Simulation summary

[r2SCAN meta-GGA] Ra2ScNbO6 [Fm-3m]: mean Bader charge (Ra) = 1.61 e, mean Bader charge (Sc) = 2.10 e, mean Bader charge (Nb) = 2.82 e, mean Bader charge (O) = -1.36 e